Calculated properties

W4Mo3 in C2/m, (001) surface, 10.4 Å film; DFT (r2SCAN); computed bandgap energy: 0.00 eV
SnIn2Ni5 in Cmmm, orthorhombic; hybrid DFT (HSE06); computed bandgap energy: 0.00 eV
Te2O2SeS in Pm, monoclinic; SCAN0; computed bandgap energy: 3.11 eV
Cu4NiPt4, film with its surfaces parallel to the (001) planes, film thickness ~7 Å, plane indexed on the ordered lattice; hybrid DFT (HSE06); computed bandgap energy: 0.00 eV
Zn2Cd3MgS6, film with its surfaces parallel to the (10-10) planes, t_film ≈ 12 Å, surface ∥ parent {11-20}_hex, Se replacing the outermost S; HSEsol; computed bandgap energy: 3.08 eV
B2S2O9 in C2; DFT (LDA); computed bandgap energy: 7.55 eV
InGeTe3 in P21/m; DFT (LDA); computed bandgap energy: 0.00 eV
Pd6Pt2AsP in Cm, monoclinic; hybrid DFT (HSE06); computed bandgap energy: 0.00 eV
WTeO6 in R-3, rhombohedral; DFT (r2SCAN); computed bandgap energy: 2.40 eV
PbCdHg2Se4 in I-42m; DFT-PBEsol; computed bandgap energy: 0.51 eV
In2TeSe in Cm, monoclinic, isolated sheet, 4-layer slab; HSE06+D3; computed bandgap energy: 1.40 eV
HgAu2SiSSe3 in Cm, monoclinic; hybrid DFT (HSE06); computed bandgap energy: 1.15 eV